First-principles data

When Li2CuW2O8 in P-1 (uniaxial [100] strain of +3%) is calculated with DFT-PBE, the CBM effective mass is 1.31 m0.
When Sc6InN7 in R-3m (+2.25% strain along [11-20], no Poisson relaxation) is calculated with DFT-PBE (remark: doubtful: the gap is so narrow that the bands may be inverted), the CBM effective mass is 0.36 m0.
We ran DFT-PBE on Ba2SrTi3O9 in P-3m1 and found that its CBM effective mass is 0.59 m0.
When Sn3Ge4SeTe6 in Cm is calculated with DFT-r2SCAN, the CBM effective mass is 0.23 m0.
When WMoSSe3 in P3m1 (+4.5% [1-100]/[11-20] shear strain) is calculated with DFT (LDA) (remark: doubtful), the CBM effective mass is 0.54 m0.
When an ultrathin sheet of VReTe4 is calculated with DFT-r2SCAN, the CBM effective mass is 0.80 m0.
When GaAl2N3 in Immm (uniaxial [100] strain of +1.6%) is calculated with DFT-PBEsol (remark: doubtful), the CBM effective mass is 0.37 m0.
We ran PBEsol+U on PbZn5S6 in P3m1 and found that its CBM effective mass is 0.84 m0.
When Sr3ZrHfTiO9 in Amm2 (P = 10 GPa) is calculated with DFT-PBEsol, the CBM effective mass is 0.56 m0.
We ran DFT (LDA) on MoSSe in P-6m2 (remark: doubtful) and found that its CBM effective mass is 0.61 m0.
We ran DFT-PBE on ScGaMgO4 in R3m and found that its CBM effective mass is 0.41 m0.
When ordered ZnS0.5Se0.5 in P-4m2 (-0.75% (110) biaxial strain) is calculated with DFT-PBE, the CBM effective mass is 0.13 m0.